Task: estimate the DFT-PBEsol result for ZnMoO3 in R3c.
Answer: density 6.556 g/cm^3, average nearest-neighbor distance ⟨dNN⟩ 1.964 Å, lattice constant a 5.280 Å, c 13.18 Å and average nearest-neighbor distance at the 3-coordinate Mo site 1.999 Å

Q: What does mBEEF give for Ba3Sn2O7 in Cmmm (-2.4% equibiaxial strain in (100), other strain components zero)?
A: The computed Eg^dir is 2.863 eV.